DFT results

According to r²SCAN+rVV10, F-43m BeTe(100) on Fm-3m BaO(100), fit 2 has a work of separation of 1.71 J/m², a shortest distance across of 1.51 Å and an interface dipole of 4.19 eV.

At the r²SCAN+rVV10 with HSE06 band edges level, the 2D heterostructure CaFI/MgPSe₃ shows an electron barrier from the lower sheet into the upper of 1.76 eV.

At the r2SCAN level, KHf2(PO4)3 (R-3c) shows a calculated least direct gap of 5.83 eV.

At the r²SCAN+rVV10 level, Pm-3m CuAu3(111) on P-3m1 HfS2(0001) (remark: this method failed a lab check: work of separation) shows a work of separation of 0.589 J/m².

At the r²SCAN+rVV10 level, a BeF₂(101̄1)/GaAs(110) junction shows a work of separation of 0.316 J/m², a shortest distance across of 2.15 Å and an interface dipole of 0.316 eV.

At the r²SCAN+rVV10 level, a Ba₂ZnAs₂(110)/RbLaO₂(0001) junction shows a work of separation of 0.767 J/m², a shortest distance across of 2.55 Å and an interface dipole of 2.60 eV.

According to r²SCAN+rVV10, NaCl-type scandium bismuthide has a calculated band gap of 0.00 eV.

At the r²SCAN+rVV10 with HSE06 band edges level, the Li₃NbO₄(100)/SrTiO₃(100) heterojunction shows a valence offset (film less substrate) of -0.756 eV and a conduction offset (film less substrate) of 1.39 eV.

According to r²SCAN+rVV10, a ScS(100)/cubic CdS(100) junction (remark: this method failed a lab check: work of separation) has a work of separation of 0.805 J/m².

According to r²SCAN+rVV10, a Zr(0001)/SrS₂(112) junction (remark: this method failed a lab check: work of separation) has a work of separation of 3.33 J/m².

According to r2SCAN, a Zn₃Hf electrode on amorphous SiO₂ (remark: a learned potential made the glass) has an effective work function of 3.88 eV, a work function of the parted electrode of 4.05 eV and a unrelaxed work of separation of 0.498 J/m².

At the r2SCAN level, HfZrC (C2/m, No. 12) shows a volume of 16.8 Å³/atom.

According to r2SCAN, Ta₂CoSi₂ (C2/m, No. 12) has a volume of 13.9 Å³/atom.

According to r²SCAN+rVV10, a GdScO₃(100)/GaP(110) junction has a work of separation of 1.42 J/m², a shortest distance across of 1.92 Å and an interface dipole of -1.22 eV.

At the r²SCAN+rVV10 level, a TiO₂(101) [I4₁/amd]/trigonal La₂O₃(0001) junction shows a work of separation of 1.71 J/m², a shortest distance across of 1.82 Å and an interface dipole of 1.66 eV.

According to r²SCAN+rVV10, a V₂O₅(001)/GeSb₂Te₄(0001) junction has a work of separation of 0.358 J/m², a shortest distance across of 2.91 Å and an interface dipole of 2.50 eV.

At the r²SCAN+rVV10 with HSE06 band edges level, monolayer InSe on TiSe2 (remark: this method failed a lab check: a barrier's change between two contacts, against spectra) shows an electron barrier of 1.32 eV and a hole barrier of 1.10 eV.

At the a dielectric-dependent hybrid + spin-orbit coupling level, β-Al0.75Ga1.25O3/β-Al0.5Ga1.5O3 on β-Ga2O3(−201) shows an electron barrier from the first layer into the second of -0.236 eV, a calculated first layer's gap of 5.73 eV and a calculated second layer's gap of 5.41 eV.

At the r²SCAN+rVV10 with HSE06 band edges level, Im-3m Mo(110) on R-3m RbNdO2(10-14) (remark: this method failed a lab check: a barrier's change between two metals on one substrate; 4f levels left out) shows an electron barrier of 0.947 eV and a hole barrier of 3.84 eV.

According to HSE06 + spin-orbit coupling, the interface of InₓAl₁₋ₓSb (x = 0.25) with InAs₁₋ₓSbₓ (x = 0.625), (001) orientation, at the in-plane lattice constant of InP₀.₅₆₂₅Sb₀.₄₃₇₅ (remark: a layer has next to no gap) has an electron barrier from the first layer into the second of -1.14 eV, a hole barrier from the first layer into the second of -0.229 eV, a calculated first layer's gap of 1.35 eV and a calculated second layer's gap of -0.0229 eV.

At the r²SCAN+rVV10 level, P41212 TeO2(100) on P-3m1 Mg3Sb2(0001) shows a work of separation of 1.31 J/m², a shortest distance across of 1.95 Å and an interface dipole of -0.135 eV.

According to r²SCAN+rVV10, Fm-3m Cu(100) on Pca21 HfO2(100) has a shortest distance across of 2.02 Å and an interface dipole of 0.180 eV.

According to HSE06 + spin-orbit coupling, In0.75Ga0.25As0.4375P0.5625/In0.75Al0.25As0.5P0.5 on In0.75Al0.25As(001) has an electron barrier from the first layer into the second of 0.264 eV, a hole barrier from the first layer into the second of 0.127 eV, a calculated first layer's gap of 0.819 eV and a calculated second layer's gap of 1.21 eV.

At the HSE06 + spin-orbit coupling level, Si0.5625Ge0.4375/Si0.15625Ge0.84375 on Ge(110) shows an electron barrier from the first layer into the second of 0.148 eV, a hole barrier from the first layer into the second of -0.238 eV, a calculated first layer's gap of 0.875 eV and a calculated second layer's gap of 0.785 eV.